DFT results

Crystal	Symmetry	Case	Theory	Remark	Result
YNi$_{4}$Cu	F$\bar{4}$3m	-	TM	-	electronic density of states near the Fermi level (within about 0.2 eV) 1.062 states/eV per atom
HfSe	P6$_{3}$/mmc	on the lattice of TiSe	optB86b-vdW	-	electronic density of states near the Fermi level (within about 0.2 eV) 0.361 states/eV per atom; mean carrier speed at the Fermi energy 4.460 10⁵ m/s
CaAu$_{2}$	Imma	on the lattice of CaZn2	r²SCAN+D3(BJ)	-	electronic density of states near the Fermi level (within about 0.2 eV) 0.326 states/eV per atom
ScHf3O2S2	P3m1	on the lattice of ScHf3C2S2	optB86b-vdW	-	electronic density of states near the Fermi level (within about 0.2 eV) 0.771 states/eV per atom
Fe2Pd	Cmmm	-	LDA (VWN)	-	electronic density of states near the Fermi level (within about 0.2 eV) 1.062 states/eV per atom; spin polarization around the Fermi energy -63.67 %; largest atomic spin magnetic moment 2.702 μ_B
Sc$_{2}$HfRh$_{2}$	P$\bar{3}$m1	-	hybrid DFT (HSE06)	-	electronic density of states near the Fermi level (within about 0.2 eV) 0.503 states/eV per atom; Hill-averaged shear modulus G$_{H}$ 43.82 GPa; E$_{VRH}$ 117.3 GPa; elastic constant C$_{11}$ 186.8 GPa; elastic constant C$_{12}$ 97.19 GPa; elastic constant C$_{13}$ 98.86 GPa
AuCu$_{2}$Zn	Pmmm	-	DFT (PBEsol)	doubtful: the average over energy may be far from the value at the Fermi level itself, and can even change the other way	electronic density of states near the Fermi level (within about 0.2 eV) 0.288 states/eV per atom
Al$_{2}$Rh	Pmmm	on the lattice of Al2Cu	DFT (PBEsol)	-	electronic density of states near the Fermi level (within about 0.2 eV) 0.349 states/eV per atom; polarization-averaged intraband plasma energy 6.018 eV; product of resistivity and electron mean free path, averaged over directions 10.74 10⁻¹⁶ Ω m²
hexagonal vanadium disilicide	-	-	rVV10	-	electronic density of states near the Fermi level (within about 0.2 eV) 0.593 states/eV per atom
PtCoSi2	P21	-	rSCAN	-	electronic density of states near the Fermi level (within about 0.2 eV) 0.367 states/eV per atom
NiB	Cmcm	-	hybrid DFT (HSE06)	-	electronic density of states near the Fermi level (within about 0.2 eV) 0.190 states/eV per atom; mean carrier speed at the Fermi energy 6.809 10⁵ m/s
ZrMoS$_{3}$Te	P3m1	-	MS2	-	electronic density of states near the Fermi level (within about 0.2 eV) 0.437 states/eV per atom; spin polarization around the Fermi energy 47.44 %; largest atomic spin magnetic moment 0.363 μ_B